First-principles data

Formula; Space group; Theory; Antimony electric field gradient (Vzz) [×10²¹ V/m²]; η of the EFG at Sb; Absolute value of the nuclear quadrupole coupling constant of antimony [MHz]; max. NQR freq. (Sb) [MHz]; Nitrogen electric field gradient (Vzz) [×10²¹ V/m²]; η of the EFG at N
CeN2SbU; I4mm; DFT-r2SCAN; -9.86; 0.00; 130; 38.9; -0.73; 0.06